formula & space group & case & functional & remark & result \\
\hline
monoclinic CsLiHgSe₂ & C2/m, monoclinic & neutral native Cs interstitial, 30-site supercell, all Δμ = 0 relative to the elemental phases & PBEsol & - & formation energy 1.54 eV \\
tetragonal Ir₄CuAl₅ (1 1 0) & P4/mmm, tetragonal & slab thickness = 8.4 Å & vdW-DF-C09 & doubtful: it includes the strain energy of another functional's geometry & surface energy 2.31 J/m2 \\
monoclinic Fe₄Co₅Ni₇ & P2/m, monoclinic & neutral vacant Fe site (site 3 of 4), supercell of 32 atoms & r2SCAN & - & density of states within about 0.4 eV of the Fermi level 0.712 states/eV per atom; spin polarisation near the Fermi level -62.90 %; net spin moment of the cell 48.36 μB; largest spin moment on one atom 3.087 μB \\
hexagonal ZrRh₃Ge₂ (10-10) & P6₃/mmc, hexagonal & slab thickness = 11.0 Å & PBEsol & - & work function 4.67 eV \\
tetragonal YNiB₄ & I4/mmm, tetragonal & neutral vacant Y site (site 2 of 2), 24-site supercell, all Δμ = 0 relative to the elemental phases & r²SCAN+rVV10 & - & formation energy 5.41 eV \\
tetragonal CaY₂SnN & P4/mmm, tetragonal & - & LDA & - & density of states within about 0.4 eV of the Fermi level 0.417 states/eV per atom \\
L10 AuCu & P4/mmm, tetragonal & substitutional Si on the Au site, 1 out of 16 & PBEsol & - & substitution energy 0.14 eV \\
Ca4AgCuN2 & Amm2 & (010) surface, 7.0 Å film & r2SCAN & doubtful & work function 3.22 eV \\